DFT results

LDA run on wurtzite-structure AlN with 8.33% of its cation sites occupied by Dy, cell and ions relaxed to zero stress, single Al₄₄Dy₄N₄₈ SQS cell (remark: not checked against measurements) finished: lattice parameter a = 3.148 Å, unit-cell parameter c = 4.990 Å
r2SCAN+rVV10 run on Cu(111)/wz-Al₀.₇₅Y₀.₂₅N(0001)/Cu(111) heterostructure under short-circuit conditions, MFM stack with abrupt interfaces, single-domain FE of 8 cation layers, lower-fraction cation in ordered zigzag chains, FCC copper strained to the FE lattice (remark: the same calculation in HSE06 missed its lab check) finished: electron SBH at the interface on the tail side of the polarization vector = 1.53 eV, electron barrier height for polarization directed toward the interface = 1.64 eV, p-type SBH (polarization away from the interface) = 1.76 eV, hole barrier height for polarization directed toward the interface = 1.65 eV
r2SCAN ΔSCF on HSE06 geometries run on amorphous Al2O3 on β-Ga2O3(-201), Al atom (bonded to 3 O at 1.79 to 1.86 Å and 1 Al at 2.63 Å; 1.6 Å from the defect's centre; 4.7 Å into the amorphous Al2O3 from the interface) at an O vacancy (charge 0; 5.4 Å into the amorphous Al2O3 from the interface) in a stack (remark: atoms' shifts narrowly missed their lab check; one small model of the interface; the glass has partly ordered; the frozen core made Al's shifts 12% off in test molecules) finished: Al 2p chemical shift from the average binding energy in the bulk-like region of the amorphous Al₂O₃ in the absence of the defect = -1.21 eV
spin-polarized r2SCAN+rVV10 on geometries relaxed without spin run on tetragonal P4mm BaTiO₃(001) slab between two Co-terminated CoAl(001) contacts held at the same potential, 16 cation planes thick, ending in TiO2 below and BaO above, CsCl-type CoAl strained to fit the film, abrupt single-domain model, at the bottom electrode (remark: the same calculation in r2SCAN+rVV10 missed its lab check; carriers spilled into the film in r2SCAN+rVV10, so barriers and fields reflect a pinned band edge, not the interface; sensitive to spin; includes any change in the interface's bonding) finished: change in electron Schottky barrier height on polarization reversal (P away from minus toward the electrode) = 0.48 eV
ωB97M-V/SMD//B3LYP-D4 with no outer waters and a literature proton hydration energy run on [Ru(NH₃)₃(H₂O)₃]³⁺(aq) ⇌ [Ru(NH₃)₃(OH)(H₂O)₂]²⁺(aq) + H⁺(aq) (remark: this method missed its lab check; the method's mean absolute error on like measurements is 4.1 log units) finished: pK_a at 25 °C = -3.9, standard-state reaction Gibbs free energy (25 °C) = -22.2 kJ mol⁻¹
rev-vdW-DF2 run on AlHCl2 adsorbed on Ir(111) (remark: this method missed its lab check; a bond is so stretched that an adsorbate may be little more than its pieces) finished: adsorption energy ΔE_ads (exothermic negative) = -3.09 eV, formation energy w.r.t. Al(s) + HCl(g) + H₂(g) = -4.75 eV
r2SCAN run on TiSi₂ (Fddd), freestanding 0.41 nm (010) film, 6-atomic-layer slab, Si termination on both sides, each truncated 0.72 Å above the underlying Ti layer, current in the [101̄] direction at 300 K, axes chosen so that a < b < c (remark: not checked against measurements; partly reconstructed from the ideal cut; very sensitive to the Fermi level) finished: Sharvin conductance per width GSh/W at a Fermi-level offset of -0.2 eV = 2.32 G₀/nm, Sharvin conductance per width GSh/W at a Fermi-level offset of -0.1 eV = 1.98 G₀/nm, Sharvin conductance per width GSh/W at a Fermi-level offset of +0.1 eV = 0.945 G₀/nm, Sharvin conductance per width GSh/W at a Fermi-level offset of +0.2 eV = 1.29 G₀/nm
CCSD(T)//ωB97X-D3(BJ) run on gas-phase reaction e + La(OH) → OH⁺ + La + 2e (remark: not checked against measurements; spin-contaminated; an atom's spin-orbit lowering may be too small) finished: 0 K thermochemical threshold energy = 18.36 eV
vdW-DF2 run on SiHCl₃ adsorption complex on clean Rh(111), coverage 1.01 per nm², reacted: split into SiCl2 (on Rh), H (on Rh) and Cl (on Rh), 1 Si-H and 1 Si-Cl bonds opened (remark: the same calculation in r2SCAN+rVV10 missed its lab check; other products may be lower) finished: reactive chemisorption energy, gas-phase reference (negative = exothermic) = -1.79 eV
r2SCAN run on wurtzite GaN with Mg on 6.25% of the cation sites and W on 2.08% of the cation sites, stress-free, one quasi-random Ga44Mg3WN48 cell (remark: not checked against measurements) finished: k_t² = 1.7 %
B2GP-PLYP-D3(BJ)//ωB97X-D3(BJ) run on gas-phase reaction e + AsH₂(CF₃) → AsH(CF₃) + H⁺ + 2e (remark: not checked against measurements) finished: 0 K thermochemical threshold energy = 16.62 eV
HSE06 + Boltzmann transport with a constant mean free path run on Li₂CuSn₂ (I4₁/amd), geometry optimized at the r²SCAN level (remark: not checked against measurements) finished: three-axis average of the transverse orbital MR at a field-mean free path product of 100 T nm = 2.2 %, three-axis average of the transverse orbital MR at a field-mean free path product of 1000 T nm = 48 %, orbital Δρ/ρ (B ∥ I, three-axis average, Bℓ = 100 T nm) = 0.92 %, orbital Δρ/ρ (B ∥ I, three-axis average, Bℓ = 1000 T nm) = 18 %
rev-vdW-DF2//r2SCAN+rVV10 run on α-cristobalite SiO₂(101) with 4.9 single Si-OH groups per nm², reaction Ta-O-H* + Hf(NMe2)4 → Ta-O-Hf(NMe2)3* + HNMe2 (next cycle's ligand exchange; following O-H* + TaCl5 → O-TaCl4* + HCl and then O-TaCl4* + H2O → O-TaCl3(OH)* + HCl and then O-TaCl3(OH)* + H2O → O-TaCl2(OH)2* + HCl and then O-TaCl2(OH)2* + H2O → O-TaCl(OH)3* + HCl and then O-TaCl(OH)3* + H2O → O-Ta(OH)4* + HCl; the grafted Ta is bonded to one O and one OH of the surface), 1.63 nm² surface cell (remark: not checked against measurements) finished: energy of the separated products relative to the separated reactants = -1.54 eV, reaction energy from separated reactants to adsorbed products, before desorption = -2.23 eV, desorption energy of the gas-phase product = 0.70 eV
r2SCAN run on alpha-GaN, ruthenium substituting for gallium, μ_tot(q = 0) = 3 μB, μ_tot(q = -1) = 4 μB, q = 0 in a metastable atomic configuration (remark: a lower electronic state was found; the spin is unsure; such values missed their lab check) finished: E(q = 0, Req of q = -1) − E(q = 0, Req of q = 0) = 0.68 eV, HR factor, q = 0, starting at the q = -1 geometry = 24, 1D effective phonon energy ħΩ, charge 0, 0/-1 CCD = 24 meV, E(q = -1, Req of q = 0) − E(q = -1, Req of q = -1) = 0.66 eV, HR factor, q = -1, starting at the q = 0 geometry = 22, 1D effective phonon energy ħΩ, charge -1, 0/-1 CCD = 25 meV
ωB97X-D3(BJ) run on gaseous WCl2Br, name: bromodichlorotungsten finished: q_Hirshfeld(W) = 0.39 e, Hirshfeld charge on each Cl atom = -0.14 e, q_Hirshfeld(Br) = -0.11 e, Hirshfeld spin density on W = 2.65, Hirshfeld spin population on each Cl atom = 0.12, Hirshfeld spin density on Br = 0.12
LAK on r2SCAN geometries run on amorphous In-Zn oxide (In:Zn = 2:1), In atom (bonded to 5 O at 2.01 to 2.27 Å), defect-free, quenched sample 1 (remark: such values missed their lab check, which had only other elements; a learned potential made the glass) finished: ¹¹⁵In quadrupole coupling C_Q (eQV_zz/h) = -255 MHz
harmonic transition-state theory on r2SCAN+rVV10//rev-vdW-DF2 run on elementary step RuO₄* → RuO₃* + O* on O-covered Ru(0001) with 5.9 preadsorbed O atoms per nm², surface cell area 1.02 nm² (remark: the same calculation in rev-vdW-DF2 missed its lab check on clean surfaces' barriers; a bond is so stretched that an adsorbate may be little more than its pieces; an adsorbed state may be short-lived; a ligand has nearly left the adsorbed molecule; no saddle was found on the path; may be too fast, as any rise to the separated fragments isn't counted) finished: log10(kf/s⁻¹) at 200 °C = 12.9, log10(kf/s⁻¹) at 300 °C = 13.0, log10(kf/s⁻¹) at 400 °C = 13.1
optB86b-vdW on r2SCAN geometries run on CuAl2 (I4/mcm), Zr migration by the vacancy mechanism, on Al's site, paired with a vacancy of Al (remark: the same calculation in r2SCAN missed its lab check; an upper bound) finished: activation energy for diffusion with a frozen-in vacancy concentration = 0.65 eV
PBEsol run on lone Fe ad-atom on Mo(110) (remark: the same calculation in r2SCAN+rVV10 missed its lab check on barriers) finished: Ea for hopping along the fast-diffusion direction = 0.462 eV
rev-vdW-DF2//PBE0-D3(BJ) run on gas-phase reaction cyclo[C(CH(CH3)2)CH2CH2CH(CH3)CH2CH] → cyclo[C(C(CH2)(CH3))CH2CH2CH(CH3)CH2CH] + H2 (remark: not checked against measurements) finished: ΔH_298K of reaction = 94.0 kJ mol⁻¹
HSE06 run on O interstitial near the amorphous Al₂O₃/amorphous InGaZnO₄ interface, 0.8 Å into the amorphous InGaZnO4 from interface 1, bonded to 1 O at charge +2, bonded to 1 Al + 1 Ga + 1 Zn at charge -2 (remark: one site in one model; the defect moves or rebonds away from this site) finished: total spin magnetisation in charge state -1 = 1 Bohr magnetons, nearest-neighbour distance of the O atom (O–Ga), q = -1 = 1.813 Å, atomic charge of O in the intrinsic atomic orbital basis, charge state -1 = -0.96 e, highest Hirshfeld atomic spin density, on O, q = -1 = 0.44 Bohr magnetons
HSE06 run on wurtzite ZnO alloyed with Na and In at 8.33% and 8.33% of the cation sites, respectively, cell and ions relaxed to zero stress, single Zn₄₀Na₄In₄O₄₈ SQS cell (remark: not checked against measurements) finished: ε⊥(0) relative to c at fixed strain = 8.37, static dielectric tensor component ε33 at fixed strain = 9.60
r2SCAN+rVV10 run on bare Co(0001), reaction HfCp(NMe2)3 → C11H22HfN3* + H* (by C-H scission; HfCp(NMe2)3 = (cyclopentadienyl)tris(dimethylamido)hafnium), 0.84 nm² cell (remark: this method missed its lab check on barriers; crowded by its periodic images) finished: activation barrier from the adsorbed state = 0.99 eV, transition-state energy referenced to the reactants at infinite separation = -1.07 eV
r2SCAN run on cubic diamond (C), nitrogen–arsenic defect pair (N_{C}–As_{C}), charge 0, Cs symmetry, local vibrational mode: the only one found about its light atoms (remark: further local modes may be missing) finished: isotopic shift in harmonic frequency on replacing the defect's ¹⁴N with ¹⁵N = -24.2 cm^-1
r2SCAN run on borosilicate glass with 4 B per 15 Si and one extra Li atom, averaged over cells with only the lowest-energy site of each counted (remark: not checked against measurements; the glass is a bond-switching model; charge or spin leaves the guest in some cells) finished: (+/0) thermodynamic transition level above the valence band edge = 5.35 eV
HSE06-D3(BJ)//r2SCAN+rVV10 run on amorphous HfO₂ with 6.7×10¹⁴ OH/cm², reaction O-H* + ZrCp(NMe2)3 → O-Zr(C5H5)(NMe2)2* + HNMe2 (first ligand exchange), 1.19 nm² surface cell (remark: not checked against measurements; one patch of a glass that a learned potential made) finished: adsorption energy before reaction (negative if bound) = -1.65 eV, reaction energy at the most stable site found, from separated reactants to separated products = -2.11 eV
r2SCAN+rVV10 run on Gd-substituted polar orthorhombic ZrO₂ with Gd on 6.25% of cation sites and 1.56% of the O sites vacant to compensate it, on a (111) polar-phase template at 0% epitaxial strain, in its own energetically favored orientation, one Zr₃₀Gd₂O₆₃ quasirandom configuration finished: volume/cation = 34.46 Å^3, σin-plane, mean (+ tensile, − compressive) = 0.6 GPa
LC-ωPBE-D3(BJ)/SMD//B3LYP-D4 run on OH⁻-induced Si–Si cleavage of SiH₂(OH)-SiF₃ in water (cluster model for Si), 3 additional explicit H₂O, etchant at 1 mol L⁻¹, associative reaction path (remark: this method missed its lab check) finished: complexation free energy at 25 °C (reactant complex minus separated reactants) = -19.5 kJ mol⁻¹, free energy of TS1 with respect to the isolated reactants at 25 °C (Si–O formation with 2 H transfers) = 29.2 kJ mol⁻¹, relative Gibbs energy of intermediate 1 (adduct, 25 °C, separated reactants = 0) = -18.2 kJ mol⁻¹, G(TS2) − G(separated reactants) for the Si–Si bond-breaking step at 25 °C = -6.8 kJ mol⁻¹, ΔG of the second intermediate vs. separated reactants (bond broken, new group bound to the center, 25 °C) = -42.1 kJ mol⁻¹, Gibbs energy of the third transition state relative to the separated reactants (2 Si-O bonds form and H transfer, 25 °C) = 1.9 kJ/mol
LC-ωPBE-D3(BJ)/SMD//B3LYP-D4 run on aqueous cleavage of the Si-H bond of SiH-H on an edge of a ten-atom cage cut from silicon and capped with H, as on a (100) face (a cluster model of silicon) by HF2⁻, 3 additional explicit H₂O, etchant at 1 mol L⁻¹, associative reaction path (remark: this method missed its lab check; a structure keeps a stray imaginary mode; the vibrations don't confirm a saddle; B3LYP-D4 and ωB97M-V disagree, so the saddle may be misplaced) finished: free energy of activation ΔG_act (25 °C, max. rise from reactants or any prior minimum) = 109.1 kJ mol⁻¹, log10 of the Eyring rate constant per bond (s⁻¹) at 25 °C and 1 M etchant = -6.3
r2SCAN run on rutile SnO₂ (P4₂/mnm), interstitial phosphorus (remark: the spin is unsure; a lower state may be missing) finished: N_unpaired (q = +5) = 0.0, N_unpaired (q = +4) = 1
rev-vdW-DF2 run on the reaction CpH* → (Cp)* + H* on Ni-terminated δ-Ni2Si(100) (axes b < a < c) (remark: this method missed its lab check) finished: reaction barrier measured from the adsorbed reactant = 1.05 eV, Ea,app (from the gas-phase reactant) = -1.10 eV
r2SCAN+rVV10 with PBEsol's Born charges and ε∞ run on silicon-alloyed rutile TiO₂ containing 1 Si in place of Ti per 8 formula units, single-domain pseudomorphic (101) film on MoO₂, P1 symmetry, referred to the ideal rutile axes, at constant strain and 0 K (remark: this method missed its lab check; the cell is polar, so this may be a frozen ferroelectric's response; undoped rutile TiO2 comes out much too soft) finished: ΔD/(ε0 ΔE) normal to the film between E = ±1 MV/cm = 57.5, field-induced polarization perpendicular to the film at 1 MV/cm, for the stiffer field polarity = 4.94 μC cm⁻², electrostatic energy density stored at 1 MV/cm in the dielectrically stiffer direction along the film normal = 2.47 J/cm³